First-principles data

InCrS3, P atom occupying a S lattice site (next to 1 Cr and 2 In) in a sheet, substitution level 1/12 by MS0 -> net spin magnetic moment per cell 11 Bohr magnetons, maximum local spin moment 2.926 Bohr magnetons
LuAg4 in C2/m, #12, neutral antisite Lu on the Ag sublattice, 30-atom supercell by DFT (r2SCAN) -> average outward displacement of the defect's nearest neighbors 0.054 Å, maximum host-atom displacement 0.185 Å
monoclinic ZrO2 in P21/c, #14, Ga atom occupying a Zr lattice site, substitution level 1/8 by hybrid DFT (HSE06) (remark: doubtful) -> net spin magnetic moment per cell 1 Bohr magnetons
La2FeAlO6 in I4/m, #87 by r2SCAN+rVV10 (remark: not the ground state; doubtful) -> CBM effective mass 2.28 mₑ
CaMgCu in P31m, #157, Pt atom occupying a Cu lattice site (next to 3 Ca and 6 Mg), substitution level 1/18 by DFT (r2SCAN) -> cell length a 7.464 Å, cell length c 4.224 Å, average distance from the dopant site to its 9 nearest neighbors 2.849 Å, ΔV_atom/V_atom -0.122 %
La3RhPt2Sn3 in P-62m, #189, (10-10) surface, film 6.6 angstroms in thickness by DFT-PBEsol -> DOS near E_F (about ±0.2 eV) 0.785 states/eV per atom
TiPt2Zn2 in C2/m, #12, (100) surface, film 9.2 angstroms in thickness by hybrid DFT (HSE06) -> work function 4.20 eV
Ti2Si in P-62m, #189, (10-10) surface, film 5.9 angstroms in thickness by DFT (r2SCAN) -> ⟨d_NN⟩ 2.567 Å, film thickness t from the outermost nuclear positions 4.351 Å, shortest interatomic contact 2.510 Å
ordered Cd0.5Zn0.25Hg0.25Se0.5Te0.5 in Cm, #8 by OFR2 -> calculated bandgap energy 0.00 eV
Nb5Ga4 in P63/mcm by rev-vdW-DF2 -> DOS near E_F (about ±0.4 eV) 0.492 states/eV per atom
Nb5Mo5Si6 in P1, #1, neutral Si vacancy (site 4 of 5), pure-element reservoirs, 32-atom supercell by r2SCAN+SOC (remark: doubtful: it includes the strain energy of another functional's geometry) -> E_form 3.68 eV
LaInPo2 in Amm2, #38 by PET-MAD-S 1.6 (machine-learned potential) -> K_0 44 GPa
YScSe2 in P-3m1, #164 by PET-OMat-S (machine-learned potential) -> G_H 40.96 GPa, Young's modulus (Voigt–Reuss–Hill average) 104.8 GPa, elastic stiffness coefficient c11 112.7 GPa, elastic stiffness coefficient c12 43.51 GPa, elastic stiffness coefficient c13 71.10 GPa, elastic stiffness coefficient c33 129.4 GPa
Zn3Ta2O8 in C2/c, Co substituting for Ta, 1 in 4 by hybrid DFT (HSE06) -> energy of substitution 9.60 eV
InGa5Te3Se3 in Cm, #8, 2D form, 1L by HSE06+D3 (remark: doubtful) -> electron affinity (EA) 3.28 eV
MgScAu2, (110) film, about 9 Å thick, with Zn for the outermost Au by hybrid DFT (HSE06) -> calculated bandgap energy 0.00 eV